1. Ru₂Al₃ [I4/mmm, tetragonal], free-standing 0.65 nm thick (110) film, 3-atomic-layer-thick film: RPBE on rescaled r2SCAN geometries density of states at the Fermi level 0.582 states/(eV atom)
2. extra Ir atom in porous organosilicate glass (SiCOH) with two methyl groups to three Si, Fermi level in the centre of the gap: HSE06 on r2SCAN geometries (remark: not checked against measurements; the glass is a bond-switching model) most stable charge state 1 e
3. InGaZnO₄ (amorphous), O atom (bonded to 2 In and 1 Ga; 3.48 Å from the defect) at an O vacancy with one H 3.4 Å away (charge -1; as H on metal; the missing O was bonded to 3 In and 1 Ga; the metals nearest to the vacant site are Ga at 1.5 Å, Zn at 1.9 Å, Ga at 2.2 Å, Zn at 3.2 Å and Ga at 3.3 Å): HSE06 on r2SCAN geometries (remark: such values missed their lab check; a learned potential made the glass; metals trap two of the electrons, and in HSE06 such forms are almost never as stable as charge +1) quadrupole coupling C_Q of ¹⁷O 5.59 MHz
4. Mo interstitial in a-La₂O₃, q = +1, cell-to-cell mean: r²SCAN (remark: a learned potential made the glass; a saddle is unconfirmed) Bader charge of Mo (at the transition state of migration) 0.91 e, net spin moment (at the transition state of migration) 3 μB, distance from Mo to its nearest atom (at the transition state of migration) 2.00 Å, strain energy of the glass (at the transition state of migration) 1.42 eV
5. zinc-blende BP [F-43m], La on B's site, charge +1, 1 unpaired electron, La relaxed off the site, no free-carrier scattering, 1e20 defects/cm³: HSE06 (partly with r2SCAN force constants) + T-matrix and Boltzmann transport (remark: the same calculation in r2SCAN missed its lab check on dopants that give free carriers; leaves out scattering by the defect's spin or reorientation; rough, as its electronic state depends on the k-points) mean phonon-defect scattering rate from the force-constant change alone (1.5 THz) 0.51 ns⁻¹, mean phonon-defect scattering rate from the force-constant change alone (2 THz) 2.0 ns⁻¹, mean phonon-defect scattering rate from the force-constant change alone (3 THz) 31 ns⁻¹, mean phonon-defect scattering rate from the force-constant change alone (4 THz) 340 ns⁻¹, mean phonon-defect scattering rate from the force-constant change alone (6 THz) 150 ns⁻¹, mean phonon-defect scattering rate from the force-constant change alone (8 THz) 170 ns⁻¹
6. bare (100) face of MgO, surface Mg atom (bonded to 5 O, and to Cl of the adsorbate; 0.1 Å above the adsorbate-free surface's top heavy atom; one of 4 alike) beside intact adsorbed TaCl5, surface coverage 0.71 nm⁻²: r2SCAN ΔSCF on r2SCAN+rVV10 geometries (remark: its lab check passed, but had no case like this; a bond of the surface opens) core-level Mg 2p3/2 binding-energy shift (relative to the substrate's own line) 0.84 eV, initial-state part of the Mg 2p3/2 shift (relative to the substrate's own line) 0.75 eV, final-state (screening) part of the Mg 2p3/2 shift (relative to the substrate's own line) 0.09 eV
7. AlSb (F-43m) with Ge on 6.25% of the Al sites (1.1×10²¹ cm⁻³), periodic array of neutral dopants, at the undoped r2SCAN+rVV10 lattice, no spin-orbit coupling: TASK on r2SCAN geometries (remark: not checked against measurements) magnetic moment per dopant 0.86 μB, magnetic moment on Ge 0.13 μB, magnetic moment on Ge's neighbors 0.34 μB
8. *Ta(CH₃)₂(NH₂)Cl₂ + *H → *Ta(CH₃)(NH₂)Cl₂ + *CH₄ step over N-terminated ε-phase TaN(101̄1): optB88-vdW//rev-vdW-DF2 (remark: this method puts whole depositions too far uphill; a bond is so stretched that an adsorbate may be little more than its pieces) reaction energy (each species adsorbed separately) 0.02 eV
9. beta-Ga₂O₃ [C2/m, monoclinic], defect pair of a Fe atom occupying a Ga lattice site and a Li atom occupying a Ga lattice site, charge -2, spin 5/2, on the Ga site with 6 O at a mean 2.00 Å and the Ga site with 6 O at a mean 2.00 Å, about C1 symmetry, nucleus: Ga with 4 O at 1.79 to 1.88 Å, 3.23 Å from the atom with the most spin: DD-PBE0 on HSE06 geometries quadrupole coupling eQVzz/h of ⁶⁹Ga -23.5 MHz, net spin on the atom (in its Voronoi cell) 0.011 electrons
10. amorphous In-Ga mixed oxide with a molar In-to-Ga ratio of 2:1, In atom (bonded to 5 O; 3.60 Å from the defect) at interstitial H (charge -1; as a hydroxyl; nearest metals In at 2.6 Å, In at 2.8 Å, In at 2.8 Å, In at 2.8 Å and Ga at 2.8 Å): r²SCAN (remark: not checked against measurements; a learned potential made the glass; metals trap two of the electrons, and in HSE06 such forms are almost never as stable as charge +1; includes a lasting rearrangement of the glass; without the cell's charged background, about 0.2 eV higher per unit of positive charge; with the core hole its sign may differ) initial-state In 1s binding-energy shift (relative to its element's mean in the defect-free film) 0.51 eV, initial-state In 1s binding-energy shift (relative to the same atom without the defect) 0.15 eV
11. reaction Ni(Me-amd)2* → Ni(CH3NC(CH3)NCH2)(Me-amd)* + H* on Al-terminated Ni2Al3(10-11), Me-amd: N,N'-dimethylacetamidinate: rev-vdW-DF2 (remark: this method puts whole depositions too far uphill) reaction energy (each species adsorbed separately) -0.66 eV
12. Mg_1 on clean AlN(101̄0), unreacted on the surface: r2SCAN+rVV10 (remark: this method missed its lab check) binding energy against the free atom (positive if bound) 1.53 eV
13. clean cobalt (0001) surface, ordered monolayer of the alkyne C8H6 (R-C≡CH → RCC* + ½ H2, R = phenyl), packing density 3.17 molecules/nm², 1 per supercell: rev-vdW-DF2 (remark: not checked against measurements; uncertain by about 0.2 μB) change in the ferromagnetic slab's spin moment on coating -1.6 μB per molecule
14. amorphous In-Zn mixed oxide with a molar In-to-Zn ratio of 5:1, In atom (neighbours O at 2.02, 2.14, 2.23 and 2.36 Å; H at 1.75 Å; nearest metal In at 3.16 Å; 1.75 Å from the defect) at an O vacancy with one H 2.1 Å away (charge -1; as H on metal; the missing O was bonded to 3 In; the metals nearest to the vacant site are In at 1.7 Å, In at 1.8 Å, In at 2.2 Å, In at 3.6 Å and In at 3.9 Å): LAK ΔSCF on r2SCAN geometries (remark: not checked against measurements; a learned potential made the glass; the structure isn't a minimum in HSE06; metals trap two of the electrons, and in HSE06 such forms are almost never as stable as charge +1; without the cell's charged background, about 0.2 eV higher per unit of positive charge) core-level In 3d binding-energy shift (relative to its element's mean in the defect-free film) 0.03 eV
15. amorphous Ga-Zn oxide (Ga:Zn = 5:1), O atom (bonded to 2 Ga and 1 Zn; 3.18 Å from the defect) at an O vacancy holding one H (charge +1; as H on metal; the missing O was bonded to 3 Ga; nearest metals Ga at 1.6 Å, Ga at 1.9 Å, Ga at 3.0 Å, Ga at 3.2 Å and Ga at 3.6 Å): LAK on r2SCAN geometries (remark: such values missed their lab check; a learned potential made the glass; includes a lasting rearrangement of the glass; the sign means little, as η is near 1) quadrupole coupling C_Q of ¹⁷O 5.25 MHz
16. the reaction Al(CH3)3I* → Al(CH3)3* + I* on Al-terminated Al3Ta(110) precovered with 8.6 C per nm², 1.4 nm² cell: optB88-vdW//rev-vdW-DF2 (remark: the same calculation in rev-vdW-DF2 missed its lab check on clean surfaces' barriers; the surface itself rearranges; the layer rearranges into a lower form than its reference; an adsorbate has partly split; the layer has a lower arrangement that the search missed; counts from the reactant's rearranged layer; may include a further rebuilding of the surface; the saddle is mainly another motion than the bond's breaking) activation barrier from the adsorbed reactant 0.21 eV
17. atomic Ni adsorbed on Al/Ni-terminated NiAl(110) precovered with 4.3 Al(CH3) per nm², periodic surface cell of 0.94 square nanometres: r2SCAN+rVV10//rev-vdW-DF2 (remark: the same calculation in rev-vdW-DF2 missed its lab check on clean surfaces) formation energy (against Ni(s)) -0.41 eV, change in adsorption energy from the clean surface (positive if weaker) -1.61 eV
18. the gas-phase oxidative addition Rh(EtCp) + SiHCl3 → RhH(SiCl3)(EtCp): ωB97X-D3(BJ) (remark: an atom bridges the metal and another atom in the product) Si-H distance (broken bond, in the product) 2.26 Å, Si-H Mayer bond order (broken bond, in the product) 0.17, Rh-Si distance (new bond in the product) 2.18 Å, Rh-Si Mayer bond order (new bond in the product) 0.98, Rh-H distance (new bond in the product) 1.57 Å, Rh-H Mayer bond order (new bond in the product) 0.77
19. inward diffusion of H at the Mo/Si-terminated tetragonal MoSi2(110) surface, the most weakly bound atom of an adsorbed layer of 9.3 H atoms/nm² (5 per cell), with the others left on the surface, from its most stable site up to 2.15 Å deep to that 2.15 to 4.3 Å deep, no tunneling: RPBE + harmonic transition-state theory on rescaled rev-vdW-DF2 geometries and vibrations (remark: not checked against measurements) log10 of the rate constant in s⁻¹ (200 °C) 6.6, log10 of the rate constant in s⁻¹ (300 °C) 7.7, log10 of the rate constant in s⁻¹ (400 °C) 8.5
20. reaction Ni(tmeda)(C2H5)Cl* → Ni(tmeda)Cl* + C2H5* on Ni(111), tmeda: tetramethylethylenediamine: r2SCAN+rVV10//rev-vdW-DF2 (remark: the same calculation in rev-vdW-DF2 missed its lab check; the barrier may be too low, as DFT didn't follow the whole path) activation barrier from the adsorbed reactant 0.04 eV
21. Si₂N₂O [Cmc2₁, orthorhombic], defect pair of a C atom occupying a N lattice site and a P atom occupying a Si lattice site, most stable configuration of each charge state: DD-r2SCAN (remark: not checked against measurements) lowest principal value of the elastic dipole (positive if it expands the crystal) (charge 0) -4.4 eV, middle principal value of the elastic dipole (positive if it expands the crystal) (charge 0) -0.2 eV, highest principal value of the elastic dipole (positive if it expands the crystal) (charge 0) 1.6 eV
22. short-circuited Ru(0001)/Pca2_1-HfO₂(111)/Ru(0001) heterostructure, 6 cation planes thick, hcp Ru strained to fit the film, abrupt single-domain model, polarization counted from cubic fluorite, with 1 O removed for each outermost cation at its top interface, at the top electrode: RPBE on r2SCAN+rVV10 geometries (remark: the same calculation in r2SCAN+rVV10 missed its lab check; includes any change in the interface's bonding) change in the electron barrier on polarization switching (pointing away from the electrode minus toward it) 0.25 eV
23. sapphire (Al₂O₃), Ta atom occupying an Al lattice site, charge 0, spin 1, about C3 symmetry, nucleus: O with 3 Al at 1.81 to 1.97 Å and 1 Ta at 2.05 Å, 2.05 Å from the atom with the most spin, mean of 3 alike: r2SCAN on HSE06 geometries quadrupole coupling eQVzz/h of ¹⁷O 1.85 MHz, net spin on the atom (in its Voronoi cell) 0.101 electrons
24. In/La co-doped zinc-blende AlN (16.7% In and 16.7% La, as fractions of cation sites), cell and ions relaxed to zero stress, single Al₃₂In₈La₈N₄₈ SQS cell: PBEsol (remark: the same calculation in HSE06 missed its lab check) theoretical band gap (counting any defect levels) 1.58 eV
25. an extra Li atom in amorphous Hf41Si11N48, relaxed from the largest voids, mean over sites: r²SCAN (remark: not checked against measurements; a learned potential made the glass) solution energy (against bulk Li) -0.44 eV
26. perovskite-phase SrTiO₃ with Ba occupying 4 of the Sr sites in 8 formula units, one quasi-random cell, (110) film at -2% biaxial strain, space group Ama2, pseudocubic axes a ≤ b: LDA (remark: not checked against measurements; for one orientation of the dopants; omits the quantum motion that keeps real SrTiO3 non-polar; includes local shifts around the defects) mean polar displacement of Ti along a 0.060 Å, mean polar displacement of Ti along b 0.060 Å, mean polar displacement of Ti along c 0.000 Å
27. the gas-phase protolysis Hf(CH3O)(OH)3 + H2O → Hf(OH)4 + CH3OH: PW6B95-D3(BJ)//ωB97X-D3(BJ) (remark: the same calculation in ωB97M-V missed its lab check on activation energies; the saddle lies below the separated products) activation enthalpy at 298 K (from separated reactants, singlet path) -6.2 kJ/mol
28. amorphous oxide with a metal composition of In:Ga:Zn = 1:2:1, Ga atom (neighbours O at 1.88, 1.88, 1.95, 2.02 and 2.08 Å; nearest metal Ga at 2.78 Å; 3.63 Å from the defect) at an O vacancy (charge +2; the missing O was bonded to 1 In and 3 Ga; nearest metals In at 2.0 Å, Ga at 2.3 Å, Ga at 2.3 Å, Ga at 2.6 Å and Ga at 3.4 Å): r²SCAN (remark: not checked against measurements; a learned potential made the glass; includes a lasting rearrangement of the glass; without the cell's charged background, about 0.2 eV higher per unit of positive charge; with the core hole its sign may differ) initial-state Ga 1s binding-energy shift (relative to its element's mean in the defect-free film) 0.53 eV, initial-state Ga 1s binding-energy shift (relative to the same atom without the defect) 0.30 eV
29. thermal ALD, Cu(hfac)2 → CH₃CH₂OH, Cu on Cu(111), doses: 10 Pa for 2 s then 100 Pa for 10 s, with 5 s purges, hfac: hexafluoroacetylacetonate: a mean-field microkinetic model on optB88-vdW//rev-vdW-DF2 (worse than guessing on published processes) (remark: this model missed its lab check; the precursor already loosens a ligand as it lands; the model has no sink for the precursor's carbon, so any that stays limits growth; no sign that the precursor is stable) highest temperature of the ALD window (scanned from 50 to 400 °C) 100 °C
30. [RuO₂(C₄H₄O₆)(H₂O)] in water, trigonal bipyramidal, triplet, ligand bound by 1 alcohol O and 1 carboxyl O, protonated at alcohol O and carboxyl O; ligand, in any protonation state: L-tartrate: ωB97M-V/SMD//B3LYP-D4 with 12 explicit outer waters total intrinsic atomic orbital charge on the outer waters 0.28 e
31. aqueous-phase reaction SiH₂(OH)-Si(SiH₃)₂GeH₃ + HF₂⁻ (Si–Si cleavage, SiGe cluster model), 3 additional explicit water molecules, 1 M etchant, associative mechanism: LC-ωPBE-D3(BJ)/SMD//B3LYP-D4 (remark: this method missed its lab check; no saddle was found, so a constrained structure stands in for it) Gibbs energy of the first transition state relative to the separated reactants (Si-F forms, 25 °C) 57.3 kJ/mol, Gibbs energy of the second transition state relative to the separated reactants (Si-Si breaks, 25 °C) 59.1 kJ/mol
32. Be-doped GaAlAs₂ (P-4m2, 6.25% of Ga sites substituted, 6.8×10²⁰ cm⁻³), ordered alloy, neutral dopants in a periodic supercell, undoped r2SCAN lattice parameters, without SOC: LAK on r2SCAN geometries (remark: the same calculation in HSE06 missed its lab check) theoretical change in the band gap (undoped host with as many holes in jellium) 0.009 eV, rise of the absorption edge (undoped host with as many holes in jellium) 0.226 eV, optical effective mass (undoped host with as many holes in jellium) 0.500 m_e, unscreened plasma energy (undoped host with as many holes in jellium) 1.37 eV